Calculated properties

We ran HSEsol on Sn₃S₅Se (No. 157) and found that its theoretical lowest direct band-gap energy E_dir is 2.230 eV.

We ran r²SCAN on CaSnS3 (Pnma) and found that its theoretical lowest direct band-gap energy E_dir is 1.115 eV. Measurements on CaSnS3 (orthorhombic, Pnma) find a band gap of 1.72 eV (film).

When TlMgInI₂Br₄ (No. 5) is calculated with DD-r²SCANH, the theoretical lowest direct band-gap energy E_dir is 4.132 eV.

When Bi4SOSe2Cl4 (Cm) (+1.5% uniaxial strain along [001]) is calculated with DD-RSH-CAM, the theoretical lowest direct band-gap energy E_dir is 2.561 eV.

We ran HSE on CdMg2O3 (P-3m1) and found that its theoretical lowest direct band-gap energy E_dir is 3.774 eV.

When In3AlP3As (Amm2) is calculated with GAM, the theoretical lowest direct band-gap energy E_dir is 1.068 eV.

When MgMoN₂ (No. 186) is calculated with PBEsol+SOC (remark: doubtful: the gap is so narrow that the bands may be crossed or inverted), the theoretical lowest direct band-gap energy E_dir is 1.215 eV.

When AlP (P42/mnm) (-1.5% biaxial strain in the (100) plane) is calculated with GW (G0W0@PBE), the theoretical lowest direct band-gap energy E_dir is 2.826 eV. Measurements on unstrained AlP (F-43m) find a smallest direct gap of 3.6 eV (298 K, at zone centre).